Crystal	System	Method	Remark	Dissociation energy (T = 0 K) [eV]
dissociation of TiI4⁻ into TiI3⁻ and I in the gas phase	-	ωB97M-V//ωB97X-D3(BJ)	not checked against measurements; unsure, as CCSD(T) disagrees	2.72
gas-phase dissociation HfCl3(O2CH)⁺ → HfCl3 + O2CH⁺ (rearranged)	-	ωB97M-V//ωB97X-D3(BJ)	not checked against measurements	2.53
bond cleavage in isolated FeBr(CO)2⁻ giving FeBr(CO)⁻ + CO	-	ωB97M-V//ωB97X-D3(BJ)	not checked against measurements; unsure, as CCSD(T) disagrees; spin-contaminated	1.17
gas-phase reaction ZrClBr⁻ → ZrCl + Br⁻	-	ωB97M-V//ωB97X-D3(BJ)	not checked against measurements; a ground state's spin is unsure	2.99
the gas-phase dissociation ZnEt2(NCMe)⁺ → ZnEt2 + MeCN⁺	NCMe: acetonitrile	ωB97M-V//ωB97X-D3(BJ)	not checked against measurements	5.04
gas-phase dissociation SiH3(tBu)⁺ → SiH2(tBu) + H⁺	-	ωB97M-V//ωB97X-D3(BJ)	not checked against measurements	8.46
gas-phase reaction SiHFClI⁻ → SiFClI + H⁻	-	ωB97M-V//ωB97X-D3(BJ)	not checked against measurements	3.88
gas-phase dissociation Ga(tBu)2⁻ → Ga(tBu) + tBu⁻	-	ωB97M-V//ωB97X-D3(BJ)	not checked against measurements	2.28
the gas-phase dissociation AlBr3(NHMe2)⁺ → AlBr2(NHMe2)⁺ + Br	-	ωB97M-V//ωB97X-D3(BJ)	not checked against measurements	1.03
gas-phase dissociation GeF4(NCMe)⁺ (in loosely held pieces) → GeF4⁺ + MeCN	NCMe: acetonitrile	ωB97M-V//ωB97X-D3(BJ)	not checked against measurements	3.18
gas-phase dissociation SnH2Ph⁻ → SnH2⁻ + Ph	-	ωB97M-V//ωB97X-D3(BJ)	not checked against measurements	3.02
the gas-phase dissociation GaH(NEtMe)⁻ → Ga(NEtMe) + H⁻	-	ωB97M-V//ωB97X-D3(BJ)	not checked against measurements	1.86
the gas-phase dissociation Ti(C5Me5)(OMe)2⁻ → Ti(C5Me5)(OMe) + OCH3⁻	-	ωB97M-V//ωB97X-D3(BJ)	not checked against measurements; a ground state's spin is unsure; more diffuse functions might bind the anion more; the ion is at best metastable	2.94
the gas-phase dissociation CH2SiH3⁻ → SiH2CH2 + H⁻	parent molecule: silylmethyl radical	ωB97M-V//ωB97X-D3(BJ)	not checked against measurements	2.64
the gas-phase dissociation TiCl2(NH2)2⁺ → TiCl(NH2)2⁺ + Cl	-	ωB97M-V//ωB97X-D3(BJ)	not checked against measurements	2.23
gas-phase dissociation CuMe⁻ → Cu + CH3⁻	-	ωB97M-V//ωB97X-D3(BJ)	not checked against measurements	2.71
gas-phase dissociation AlH2(iBu)⁺ → AlH(iBu) + H⁺	-	ωB97M-V//ωB97X-D3(BJ)	not checked against measurements	8.47
gas-phase dissociation WOCl4(NCMe)⁺ → WOCl3(NCMe)⁺ + Cl	NCMe: acetonitrile	ωB97M-V//ωB97X-D3(BJ)	not checked against measurements	0.50
dissociation of BHI2⁻ into BHI⁻ and I in the gas phase	-	ωB97M-V//ωB97X-D3(BJ)	not checked against measurements	3.22
gas-phase dissociation SiMeF3⁺ → SiMeF2 + F⁺	-	ωB97M-V//ωB97X-D3(BJ)	not checked against measurements	12.80
gas-phase dissociation Si(nBu)F3⁺ → Si(nBu)F2⁺ + F	-	ωB97M-V//ωB97X-D3(BJ)	not checked against measurements	3.65
gas-phase dissociation InH2(OSiMe3)⁻ → InH2 + OSiMe3⁻	-	ωB97M-V//ωB97X-D3(BJ)	not checked against measurements	2.10
fragmentation of gaseous GeCl2(OH)⁺ to GeCl(OH)⁺ and a neutral Cl atom	-	ωB97M-V//ωB97X-D3(BJ)	not checked against measurements	3.52
dissociation of MnOCl⁻ into MnCl⁻ and O in the gas phase	-	ωB97M-V//ωB97X-D3(BJ)	not checked against measurements	5.10